According to TASK, V_O near the interface of an amorphous Al₂O₃ layer on bixbyite In₂O₃(001) (layer: amorphous Al₂O₃, distance from interface 2: 4.1 Å, bonded atoms: 3 Al) (remark: one site in one model; one charge is only metastable; a nearby site is lower; a lower state of another sort isn't counted; not converged with the cell's size; a lower structure may be missing; the same calculation in HSE06 missed its lab check) has an E(+2/+1) − E_V in bixbyite In₂O₃ of 4.44 eV and an E(+2/0) − E_V in bixbyite In₂O₃ of 3.89 eV.